Simulation summary

compound & method & result \\
\hline
Im-3m Nb(110) on R-3c GaBO3(10-11) & r2SCAN+rVV10 & minimum atom–atom distance between film and substrate 2.15 Å; interfacial dipole 0.320 eV \\
V$_3$Si(100) (Pm$\bar{3}$n)/TaAs(001) (I4$_1$md) junction & r2SCAN+rVV10 & minimum atom–atom distance between film and substrate 2.52 Å; V$_{CPD}$ -0.574 eV \\
Nb$_3$Au(100) (Pm$\bar{3}$n)/Sb$_2$Se$_3$(100) (Pnma) junction & r2SCAN+rVV10 & minimum atom–atom distance between film and substrate 2.50 Å; interfacial dipole -0.870 eV \\
SrPd$_5$(0001) (P6/mmm)/LaAlO$_3$(0001) (R$\bar{3}$c) junction & r2SCAN+rVV10 & minimum atom–atom distance between film and substrate 2.06 Å; interfacial dipole 1.11 eV \\
TiN(100) (Fm$\bar{3}$m)/HfO$_2$(100) (P4$_2$/nmc) junction & r2SCAN+rVV10 & minimum atom–atom distance between film and substrate 2.00 Å; interfacial dipole 0.101 eV \\
CoSn(10$\bar{1}$0) (P6/mmm)/LiPd(10$\bar{1}$0) (P$\bar{6}$m2) junction & r2SCAN+rVV10 & minimum atom–atom distance between film and substrate 2.36 Å; V$_{CPD}$ -0.178 eV \\
Fm-3m Au(100) on Pa-3 PtP2(100) & r2SCAN+rVV10 & minimum atom–atom distance between film and substrate 2.33 Å; interfacial dipole -0.308 eV \\
ScF$_3$(110) (Pm$\bar{3}$m)/SiO$_2$(01$\bar{1}$1) (P3$_2$21) junction & r2SCAN+rVV10 & minimum atom–atom distance between film and substrate 1.61 Å \\